Computed values

Q: What does HSEsol give for a neutral B vacancy in AlBAs2 (P-4m2) (32-atom cell)?
A: The calculated widest band gap in the vicinity of the Fermi level is 0.984 eV and the calculated E_LUMO − E_HOMO is 0.000 eV.

Task: estimate the DFT-PBEsol result for In2ScSbSe3Te3 (#44).
Answer: volume 27.2 Å3/atom

Task: estimate the DFT (LDA) result for an atomically thin sheet of InGaSe2 (#186) (N = 2 layers) (remark: doubtful).
Answer: conduction band minimum below the vacuum level 4.73 eV

Q: What does DFT-PBE give for the (110) facet of zinc-blende GaN (9.5 Å thick film) (remark: doubtful: it includes the strain energy of another functional's geometry)?
A: The surface energy is 2.01 J/m².